First-principles data

[r2SCAN with spin–orbit coupling] trigonal Pb₂TeBr₂ [P-3m1]: electronic band gap at the r2SCAN+SOC level = 1.22 eV
[r2SCAN with spin–orbit coupling] monoclinic sodium thallium bromide Na₂Tl₃Br₅ [C2/m]: electronic band gap at the r2SCAN+SOC level = 2.56 eV
[r2SCAN with spin–orbit coupling] tetragonal strontium gold fluoride SrAu₂F₈ [I422]: electronic band gap at the r2SCAN+SOC level = 2.65 eV
[r2SCAN with spin–orbit coupling] monoclinic cesium sulfamate [P2₁/c]: electronic band gap at the r2SCAN+SOC level = 5.97 eV
[r2SCAN with spin–orbit coupling] triclinic C₉H₂₄Cl₂N₂O [P-1]: electronic band gap at the r2SCAN+SOC level = 6.07 eV
[r2SCAN with spin–orbit coupling] pyrochlore lanthanum stannate: electronic band gap at the r2SCAN+SOC level = 3.51 eV [experimental value: band gap = 4.5 eV (pyrochlore)]
[r2SCAN with spin–orbit coupling] monoclinic OsC₃O₃Cl₂ [C2/m]: electronic band gap at the r2SCAN+SOC level = 3.06 eV
[r2SCAN with spin–orbit coupling] BiInTeS2 [P21/m]: electronic band gap at the r2SCAN+SOC level = 1.17 eV